Computed values

V_Ga^0 in Ga4As3Sb (I-42m) (40-atom supercell, elemental reference states) was studied in r²SCAN+D4, where its defect formation enthalpy ΔHf equals 3.2 eV. Within HSE06 hybrid DFT, V_Au^0 (site 1 of 2) in Ba2Au3Cu (Fmmm) (36-atom supercell, elemental reference states) (remark: doubtful: it includes the strain energy of another functional's geometry) is found to have a defect formation enthalpy ΔHf of 1.2 eV. Within r2SCAN meta-GGA, V_Pd^0 (site 1 of 4) in ScCr2Pd9 (P4/mmm) (48-atom supercell, elemental reference states) (remark: not the ground state) is found to have a defect formation enthalpy ΔHf of 1.6 eV. Within PET-OMAD-S (machine-learned potential), V_Ti^0 in Ti2GeN (R-3m) (28-atom supercell, elemental reference states) is found to have a defect formation enthalpy ΔHf of 2.2 eV. Within r2SCAN meta-GGA, V_Sn^0 (next to 1 Ge and 3 Si) in Sn3Ge3Si10 (Cm) (32-atom supercell, elemental reference states) is found to have a defect formation enthalpy ΔHf of 3.4 eV. Within HSE06+D3(BJ), V_Sb^0 (site 4 of 4) in Sb4Te2Se (C2/m) (42-atom supercell, elemental reference states) (remark: doubtful: it includes the strain energy of another functional's geometry) is found to have a defect formation enthalpy ΔHf of 2.2 eV. Fe_Pt^0 in Fe3Pt (Pm-3n) (supercell size: 32 atoms, chemical potential limit: Fe-rich) was studied in SevenNet-l3i5 (machine-learned potential), where its defect formation enthalpy ΔHf equals 0.8 eV. Within HSE06 hybrid DFT, a neutral B interstitial in ScGe3 (Cmcm) (32-atom cell, Sc-rich) (remark: doubtful: it includes the strain energy of another functional's geometry) is found to have a defect formation enthalpy ΔHf of 1.4 eV. V_Rb^0 (site 2 of 2) in Rb2TlInO4 (P2/m) (32-atom supercell, elemental reference states) was studied in r2SCAN meta-GGA, where its defect formation enthalpy ΔHf equals 3.1 eV. Within r2SCAN meta-GGA, V_O^0 (site 2 of 2) in Sc2CoSnO6 (R3) (40-atom supercell, elemental reference states) is found to have a defect formation enthalpy ΔHf of 5.3 eV. V_Se^0 in a sheet of Ta2Te2Se (30-atom supercell, elemental reference states) was studied in r²SCAN+SOC (remark: doubtful: it includes the strain energy of another functional's geometry), where its defect formation enthalpy ΔHf equals 3.2 eV. Within N12, a neutral Y vacancy in rhombohedral Y2Fe17 (R-3m) (38-atom cell, Y-rich) (remark: doubtful: it includes the strain energy of another functional's geometry) is found to have a defect formation enthalpy ΔHf of 5.9 eV. Within MACE-MPA-0 (machine-learned potential), V_Te^0 (next to 3 Cd and 1 Mg) in MgCd2HgTe4 (Pm) (32-atom supercell, elemental reference states) is found to have a defect formation enthalpy ΔHf of 2.8 eV. V_Sb^0 in AuBi2Sb (R-3m) (28-atom supercell, elemental reference states) was studied in r²SCAN+SOC (remark: doubtful: it includes the strain energy of another functional's geometry), where its defect formation enthalpy ΔHf equals 0.1 eV. O_i^0 in NaCuS (P6_3/mmc) (24-atom supercell, elemental reference states) was studied in r2SCAN meta-GGA, where its defect formation enthalpy ΔHf equals -0.4 eV. Within SevenNet-0+D3(BJ) (machine-learned potential), Te_S^0 (site 5 of 7) in Mo4S7Te (Cm) (24-atom supercell, elemental reference states) is found to have a defect formation enthalpy ΔHf of 1.2 eV. V_Sb^0 (4-fold site) in BaPt2Sb2 (C2/m) (40-atom supercell, elemental reference states) was studied in r²SCAN+SOC (remark: doubtful: it includes the strain energy of another functional's geometry), where its defect formation enthalpy ΔHf equals 1.3 eV. V_Ni^0 (next to 4 Fe, 4 Ni, 2 Pd and 2 Pt) in Fe3Pt4PdNi4 (Pm) (24-atom supercell, elemental reference states) was studied in WC (remark: doubtful: it includes the strain energy of another functional's geometry), where its defect formation enthalpy ΔHf equals 1.9 eV. Se_S^0 (next to 1 Ta and 2 W) in TaW3S4Se4 (Imm2) (24-atom supercell, elemental reference states) was studied in PET-OMat-S (machine-learned potential) (remark: doubtful: it includes the strain energy of another functional's geometry), where its defect formation enthalpy ΔHf equals 0.5 eV. V_Fe^0 (7-fold site) in Sc3Fe7Ga2 (C2/m) (36-atom supercell, elemental reference states) was studied in GGA-PBEsol, where its defect formation enthalpy ΔHf equals 2.1 eV. Within MS0, V_Sb^0 in a sheet of SbSe2 (supercell size: 48 atoms, chemical potential limit: Se-rich) (remark: doubtful: it includes the strain energy of another functional's geometry) is found to have a defect formation enthalpy ΔHf of 1.3 eV. Within GGA-PBEsol, a neutral C interstitial in Nb3Zn (Pm-3n) (32-atom cell, Zn-rich) is found to have a defect formation enthalpy ΔHf of 0.7 eV. Within GGA-PBEsol, V_Pd^0 (site 2 of 5) in ZrPd14In (P4/mmm) (32-atom supercell, elemental reference states) is found to have a defect formation enthalpy ΔHf of 1.3 eV. Within MACE-MPA-0 (machine-learned potential), V_S^0 (site 2 of 2) in Sc8CS4 (R-3m) (26-atom supercell, elemental reference states) is found to have a defect formation enthalpy ΔHf of 4.1 eV.